First-principles data

compound  space group  system  functional  remark  result
the first transition state in the aqueous cleavage of the Si-C bond of Si(OH)3-C(SiH3)3 (a cluster model of SiC or SiCO) by OH⁻  -  3 further explicit waters, etchant at 1 mol/L, associative path; at this point: Si-O forms  B3LYP-D4/C-PCM  -  Si–C distance to the leaving group 1.903 Å; magnitude of the imaginary wavenumber 181 cm-1; interatomic distance r(Si-O) for the developing bond 2.352 Å; angle between the forming bond and the leaving-group bond 180 °
NH₂/OH/NH-terminated amorphous Si₂N₂O (1.7, 3.4 and 3.4 groups/nm², respectively)  -  reaction O-H* + Si3H8 → O-SiH(SiH3)2* + H2, cell footprint 1.18 nm², gas pressure set to 10 Pa  transition-state theory on r2SCAN+rVV10  this method missed its lab check on sticking probabilities; its edge-sharing tetrahedra may be unusually reactive; one patch of a glass that a learned potential made; the slab has a lower form  log10 of the net rate per site in s⁻¹ at 150 °C, ignoring competing reactions -10.7; log10 of the net rate per site in s⁻¹ at 250 °C, ignoring competing reactions -8.8; log10 of the net rate per site in s⁻¹ at 350 °C, ignoring competing reactions -7.5; log10 of the net rate per site in s⁻¹ at 450 °C, ignoring competing reactions -6.5
reaction WSF(g) + e⁻ → WF⁺(g) + S(g) + 2e⁻  -  -  B2GP-PLYP-D3(BJ)//ωB97X-D3(BJ)  not checked against measurements  thermochemical threshold at 0 K 13.77 eV
aminated monoclinic HfO2(001), with 3.8 bridging NH2 and 3.8 bridging OH per nm²  -  band of the antisymmetric Hf-O stretch of OH bonded to two Hf (mixed with the skeletal bend at Hf bonded to N and six O; 4 modes per cell), 1.1 nm² cell  rev-vdW-DF2  -  bond length averaged over the stretching bonds 2.150 Å
vacancy-compensated Ga-doped Pca2₁ Hf₀.₅Zr₀.₅O₂, Ga on 6.25% of cation sites and vacancies on 1.56% of O sites  -  fully relaxed, single Hf₁₅Zr₁₅Ga₂O₆₃ SQS  HSE06  not checked against measurements  VRH bulk modulus 196 GPa; polycrystalline shear modulus in the Hill approximation 94 GPa
gaseous Nb(vinyl)F4  -  name: tetrafluoro(vinyl)niobium  ωB97X-D3(BJ)  -  stockholder (Hirshfeld) charge on Nb 1.06 e; Hirshfeld partial charge on the CH=CH2 group -0.10 e; least positive Hirshfeld charge at a single F center -0.25 e; maximum Hirshfeld partial charge among the F atoms -0.23 e
β-silicon nitride  P6₃/m  phosphorus at the silicon position complexed with phosphorus at the silicon position, spin-1/2 center with charge +1 and roughly C1 symmetry  HSE06  this charge is never the stable one  total net spin on nitrogen atoms 0.43 electrons; total net spin on phosphorus atoms 0.49 electrons; total net spin on silicon atoms 0.08 electrons
amorphous InGaZnO4 of low density (4.75 g/cm³)  -  O atom (bonded to 2 In and 1 Zn; 2.95 Å from the defect) at interstitial H (charge +1; as a hydroxyl; nearest metals Ga at 2.4 Å, Zn at 2.6 Å, Ga at 3.2 Å, In at 3.2 Å and Ga at 3.4 Å)  LAK on r2SCAN geometries  such values missed their lab check; a learned potential made the glass; includes a lasting rearrangement of the glass  C_Q(¹⁷O) 3.99 MHz